r2SCAN's bands fitted to HSE06's (with spin-orbit coupling) run on rhombohedral arsenic telluride, temperature: 600, bands: hse06, carriers: electrons, doping: 19 finished: band gap of the bands used, in HSE06 with spin-orbit coupling = 0.38 eV
r2SCAN's bands fitted to HSE06's (with spin-orbit coupling) run on orthorhombic antimony phosphide (No. 62), temperature: 600, bands: hse06, carriers: electrons, doping: 19 finished: band gap of the bands used, in HSE06 with spin-orbit coupling = 0.33 eV